DFT results

[r2SCAN] AlMoTiHf in P4mm, #99: absorption cross section per particle volume (C_abs/V) for a small sphere immersed in water, 400 to 700 nm = 9.4 μm²/μm³, absorption cross section per particle volume (C_abs/V) for a small sphere immersed in water, 700 to 1350 nm = 4.5 μm²/μm³
[r2SCAN] Zr5S4 in I4/m, #87: absorption cross section per particle volume (C_abs/V) for a small sphere immersed in water, 400 to 700 nm = 21 μm²/μm³, absorption cross section per particle volume (C_abs/V) for a small sphere immersed in water, 700 to 1350 nm = 6.7 μm²/μm³
[r2SCAN] CaPdCd2 in Pnma: absorption cross section per particle volume (C_abs/V) for a small sphere immersed in water, 400 to 700 nm = 29 μm²/μm³, absorption cross section per particle volume (C_abs/V) for a small sphere immersed in water, 700 to 1350 nm = 4.6 μm²/μm³
[r2SCAN] ordered Hf0.2Ti0.8Fe in P4/mmm, #123: absorption cross section per particle volume (C_abs/V) for a small sphere immersed in water, 400 to 700 nm = 6.8 μm²/μm³, absorption cross section per particle volume (C_abs/V) for a small sphere immersed in water, 700 to 1350 nm = 2.6 μm²/μm³
[r2SCAN] Zn2AgFe in P4/mmm, #123: absorption cross section per particle volume (C_abs/V) for a small sphere immersed in water, 400 to 700 nm = 19 μm²/μm³, absorption cross section per particle volume (C_abs/V) for a small sphere immersed in water, 700 to 1350 nm = 5.1 μm²/μm³
[r2SCAN] Sc6Ru5Rh in Immm: absorption cross section per particle volume (C_abs/V) for a small sphere immersed in water, 400 to 700 nm = 15 μm²/μm³, absorption cross section per particle volume (C_abs/V) for a small sphere immersed in water, 700 to 1350 nm = 11 μm²/μm³
[r2SCAN] PdCu5Ga2 in Pbam: absorption cross section per particle volume (C_abs/V) for a small sphere immersed in water, 400 to 700 nm = 24 μm²/μm³, absorption cross section per particle volume (C_abs/V) for a small sphere immersed in water, 700 to 1350 nm = 2.9 μm²/μm³
[r2SCAN] CrLa3C3 in Cmcm, #63: absorption cross section per particle volume (C_abs/V) for a small sphere immersed in water, 400 to 700 nm = 14 μm²/μm³, absorption cross section per particle volume (C_abs/V) for a small sphere immersed in water, 700 to 1350 nm = 6.0 μm²/μm³
[r2SCAN+rVV10] WTa2S6 in C2/m, #12: absorption cross section per particle volume (C_abs/V) for a small sphere immersed in water, 400 to 700 nm = 15 μm²/μm³, absorption cross section per particle volume (C_abs/V) for a small sphere immersed in water, 700 to 1350 nm = 5.0 μm²/μm³
[r2SCAN] ordered RuGa0.5Al0.5 in Fm-3m, #225: absorption cross section per particle volume (C_abs/V) for a small sphere immersed in water, 400 to 700 nm = 25 μm²/μm³, absorption cross section per particle volume (C_abs/V) for a small sphere immersed in water, 700 to 1350 nm = 3.6 μm²/μm³
[r2SCAN] AlDy2Ge2 in P4/mbm, #127: absorption cross section per particle volume (C_abs/V) for a small sphere immersed in water, 400 to 700 nm = 10 μm²/μm³, absorption cross section per particle volume (C_abs/V) for a small sphere immersed in water, 700 to 1350 nm = 4.5 μm²/μm³
[r2SCAN] MnScP in P-62m, #189: absorption cross section per particle volume (C_abs/V) for a small sphere immersed in water, 400 to 700 nm = 16 μm²/μm³, absorption cross section per particle volume (C_abs/V) for a small sphere immersed in water, 700 to 1350 nm = 4.4 μm²/μm³
[r2SCAN] Ga4Pt4Sr3 in Immm, #71: absorption cross section per particle volume (C_abs/V) for a small sphere immersed in water, 400 to 700 nm = 26 μm²/μm³, absorption cross section per particle volume (C_abs/V) for a small sphere immersed in water, 700 to 1350 nm = 7.4 μm²/μm³
[r2SCAN] InNi4Ca2Sb3 in P-4m2, #115: absorption cross section per particle volume (C_abs/V) for a small sphere immersed in water, 400 to 700 nm = 25 μm²/μm³, absorption cross section per particle volume (C_abs/V) for a small sphere immersed in water, 700 to 1350 nm = 8.1 μm²/μm³
[r2SCAN] RhYGe3 in P2/m, #10: absorption cross section per particle volume (C_abs/V) for a small sphere immersed in water, 400 to 700 nm = 14 μm²/μm³, absorption cross section per particle volume (C_abs/V) for a small sphere immersed in water, 700 to 1350 nm = 7.4 μm²/μm³
[r2SCAN] Ag8Y3 in C2/m, #12: absorption cross section per particle volume (C_abs/V) for a small sphere immersed in water, 400 to 700 nm = 26 μm²/μm³, absorption cross section per particle volume (C_abs/V) for a small sphere immersed in water, 700 to 1350 nm = 6.1 μm²/μm³
[r2SCAN] Al2RhFe in P4/mmm, #123: absorption cross section per particle volume (C_abs/V) for a small sphere immersed in water, 400 to 700 nm = 17 μm²/μm³, absorption cross section per particle volume (C_abs/V) for a small sphere immersed in water, 700 to 1350 nm = 4.0 μm²/μm³
[r2SCAN] Zn2Ni6B in Fm-3m, #225: absorption cross section per particle volume (C_abs/V) for a small sphere immersed in water, 400 to 700 nm = 22 μm²/μm³, absorption cross section per particle volume (C_abs/V) for a small sphere immersed in water, 700 to 1350 nm = 3.9 μm²/μm³
[r2SCAN] Co2ScSi4 in Pnma, #62: absorption cross section per particle volume (C_abs/V) for a small sphere immersed in water, 400 to 700 nm = 10 μm²/μm³, absorption cross section per particle volume (C_abs/V) for a small sphere immersed in water, 700 to 1350 nm = 5.3 μm²/μm³
[r2SCAN] CaAu6Ge2 in P4/mmm: absorption cross section per particle volume (C_abs/V) for a small sphere immersed in water, 400 to 700 nm = 18 μm²/μm³, absorption cross section per particle volume (C_abs/V) for a small sphere immersed in water, 700 to 1350 nm = 5.5 μm²/μm³
[r2SCAN] Mn2SiB2 in Cmmm, #65: absorption cross section per particle volume (C_abs/V) for a small sphere immersed in water, 400 to 700 nm = 15 μm²/μm³, absorption cross section per particle volume (C_abs/V) for a small sphere immersed in water, 700 to 1350 nm = 5.2 μm²/μm³
[r2SCAN] IrNb2Zr in F-43m, #216: absorption cross section per particle volume (C_abs/V) for a small sphere immersed in water, 400 to 700 nm = 10 μm²/μm³, absorption cross section per particle volume (C_abs/V) for a small sphere immersed in water, 700 to 1350 nm = 2.9 μm²/μm³
[r2SCAN] HfRhPtCu in Pmmm: absorption cross section per particle volume (C_abs/V) for a small sphere immersed in water, 400 to 700 nm = 7.6 μm²/μm³, absorption cross section per particle volume (C_abs/V) for a small sphere immersed in water, 700 to 1350 nm = 1.8 μm²/μm³
[r2SCAN] GaAu2Y in R-3m, #166: absorption cross section per particle volume (C_abs/V) for a small sphere immersed in water, 400 to 700 nm = 28 μm²/μm³, absorption cross section per particle volume (C_abs/V) for a small sphere immersed in water, 700 to 1350 nm = 3.0 μm²/μm³